compound	symmetry	system	theory	result
Ti3Ag2	I4/mmm, No. 139	neutral Ti-site vacancy (next to 8 Ti), 25 atoms per supercell	optB88-vdW	density of states within about 0.4 eV of the Fermi energy 1.011 states/eV per atom
Sn5SiGe6	P1	-	r²SCAN+SOC	density of states within about 0.4 eV of the Fermi energy 0.076 states/eV per atom
AgTeF6	P-31c	Bi substituting for Te, 1 in 4	HSE06	density of states within about 0.4 eV of the Fermi energy 0.152 states/eV per atom
Ba3SrNi2Bi2O12	P-4m2, No. 115	-	PBEsol	density of states within about 0.4 eV of the Fermi energy 0.634 states/eV per atom; ΔE_mix vs. Fm-3m Ba2NiBiO6 and Fm-3m Sr2NiBiO6 0.727 meV per atom